Calculated properties

Calculations on a nanosheet of Ti2SSe2Te with optB86b-vdW yield an electronic DOS in a window of about ±0.2 eV centered on the Fermi energy of 0.321 states/eV per atom.
Calculations on CoCu (No. 65) with TPSS yield an electronic DOS in a window of about ±0.2 eV centered on the Fermi energy of 0.817 states/eV per atom, an average Fermi velocity of 3.893 10⁵ m/s, a spin polarization around the Fermi energy of -61.51 % and a maximum local spin moment of 1.653 μB.